First-principles data

orthorhombic copper cadmium germanium sulfide / DFT-r2SCAN / net moment: 0.0 μB per atom
hexagonal Zr₂TiO₃ (space group P6̄) / r2SCAN+U / net moment: 0.0 μB per atom
tetragonal Na₇SrMgPd (space group P4mm) / DFT-r2SCAN / net moment: 0.0 μB per atom
Al4As2S3 (space group Cc) / r2SCAN+rVV10 / net moment: 0.0 μB per atom